First-principles data

When Sr5Sn2Ge (Pbcm) is calculated with DFT-r2SCAN, the heat of formation is -0.74 eV/atom.

We ran DFT-r2SCAN on Ag2ScRuO5 (C2/m) and found that its heat of formation is -1.51 eV/atom.

We ran DFT-r2SCAN on BaVSe4 (P-1) and found that its heat of formation is -1.21 eV/atom.

We ran r2SCAN+rVV10 on AuTaSe (C2/m) and found that its heat of formation is -0.49 eV/atom.

We ran DFT-r2SCAN on Mo5Si2 (P-1) and found that its heat of formation is -0.28 eV/atom.

When Hg3(BH4)2Te2 (I213) is calculated with r2SCAN+rVV10, the heat of formation is 0.02 eV/atom.

We ran DFT-r2SCAN on Ti3V2Co2B12 (Immm) and found that its heat of formation is -0.82 eV/atom.

We ran DFT-r2SCAN on Zr2Cr3Si5 (Ima2) and found that its heat of formation is -0.36 eV/atom.

When Ba3NiTe4 (Pmmn) is calculated with DFT-r2SCAN, the heat of formation is -1.60 eV/atom.

We ran r2SCAN+rVV10 on BiSc2Se5 (C2/m) and found that its heat of formation is -1.31 eV/atom.

When NaPtBi (P63/mmc) is calculated with DFT (LDA), the heat of formation is -0.32 eV/atom.

When In2MoO6 (P21/c) (non-spin-polarized) is calculated with DFT-r2SCAN, the heat of formation is -1.91 eV/atom.

We ran DFT-r2SCAN on BaCu8Te6S (Pm-3) and found that its heat of formation is -0.30 eV/atom.

When YTi4N5 (R-3m) is calculated with DFT-r2SCAN, the heat of formation is -1.86 eV/atom.

We ran DFT-r2SCAN on Y2RuO5 (P21/c) and found that its heat of formation is -2.84 eV/atom.

When Nb2Cu2B (Cm) is calculated with DFT-r2SCAN, the heat of formation is -0.30 eV/atom.